hybrid DFT (HSE06) run on a Ge dangling bond (backed by three O) near the interface of GeO2 on Ge(110), 2.0 Å into the amorphous GeO2 from interface 2 (remark: one site in one model; one charge is only metastable; this method missed its lab check) finished: thermodynamic transition level ε(+1/0) relative to the Ge valence band maximum = -0.03 eV, (+1/0) charge transition level below the CBM of Ge = 0.69 eV, defect level (+1/0) above EV of a-GeO2 = 3.35 eV, trap depth below the conduction band of amorphous GeO2, +1/0 transition = 1.84 eV